First-principles data

chromic anhydride (Ama2, orthorhombic) by r²SCAN+rVV10 -> shear modulus of elasticity 10 GPa, E 26 GPa
Hg2AuS2F (P21, monoclinic) by r²SCAN+D4 -> ρ_calc 8.71 g/cm^3, decomposition energy ΔEd (compound minus competing phases) 16 meV/atom
Li2EuBe2Ge2 (R-3m) by r²SCAN+rVV10, Reuss's bound at 300 K -> r2SCAN Reuss-averaged bulk modulus at 300 K 50.2 GPa
rubidium tribromoplumbate (R-3, rhombohedral) by r²SCAN -> ΔEf -1.4 eV/atom
ThMnGa3 (P42/mmc, tetragonal) by r²SCAN -> theoretical bandgap 0.0 eV
Re2Rh (Cmcm, orthorhombic) by r²SCAN -> ρ_calc 18.44 g/cm^3, cohesive energy Ec 7.00 eV/atom, DOS at EF 0.659 per eV per atom
Ag2HgO2 (P41212, tetragonal) by r²SCAN -> ΔEf -0.3 eV/atom
Cs2(OH)Cl (P21/m, monoclinic) by r²SCAN+rVV10 -> net magnetization 0.0 μB per atom
Sr2TiH6 (P-3m1, trigonal) by PBE -> ΔEf -0.4 eV/atom
Na2Ru(OH)6 (P-1, triclinic) by r²SCAN+rVV10 -> net magnetization 0.0 μB per atom
TaCo (Pm-3m, cubic) by r²SCAN -> ΔEf -0.2 eV/atom
Mg3PCl3 (Pm-3m) by r²SCAN -> ΔEf -1.6 eV/atom